We ran transition-state theory on r²SCAN+rVV10 (no better than guessing on published processes) on the initial uptake of (cyclopentadienyl)tris(dimethylamido)hafnium after the inhibitor benzotriazole (100 Pa; a full layer wherever it stays) on bare Cu(111) surface relative to amorphous SiO2 with 4.1 OH nm⁻² (precursor partial pressure 10 Pa) (remark: this method missed its lab check on sticking probabilities; first steps on ideal surfaces, not a film's selectivity; one patch of a glass that a learned potential made; the slab has a lower form; this approach missed its lab check on selectivity; uptake on Cu(111) is rough; uptake on SiO2 is rough) and found that its log10 of the uptake selectivity for Cu(111) over SiO2 (ratio of rates) at 150 °C is -47.2, its log10 of the uptake selectivity for Cu(111) over SiO2 (ratio of rates) at 250 °C is -37.7 and its log10 of the uptake selectivity for Cu(111) over SiO2 (ratio of rates) at 350 °C is -32.0.